compound & space group & functional & result \\
\hline
Sn$_{2}$PtIr & #51 & r²SCAN & number of electrons in occupied 5p states per Sn atom 2.5; occupied Sn 5p band center relative to the Fermi level -3.82 eV \\
ordered Rb$_{0.75}$Li$_{0.25}$Pb & #63 & r²SCAN & number of electrons in occupied 4p states per Rb atom 6.0; Rb 4p-band center vs. VBM (occupied states) -12.90 eV; number of electrons in occupied 6s states per Pb atom 1.7; Pb 6s-band center vs. VBM (occupied states) -8.07 eV; number of electrons in occupied 6p states per Pb atom 2.9; Pb 6p-band center vs. VBM (occupied states) -1.54 eV \\